| Crystal | Symmetry | System | Method | Remark | Calculated band gap [eV] |
|---|---|---|---|---|---|
| trigonal AlAs2B3P2 | P3m1, trigonal | +2% equibiaxial strain in (0001) | HSE06 | doubtful | 0.31 |